Task: estimate the DFT (r2SCAN) result for Fe2ZrGa in Pmma.
Answer: Fe 3d PDOS at EF (states/eV/Fe atom) 0.53, Zr 4d PDOS at EF (states/eV/Zr atom) 0.70, Ga 4s PDOS at EF (states/eV/Ga atom) 0.036 and Ga 4p PDOS at EF (states/eV/Ga atom) 0.26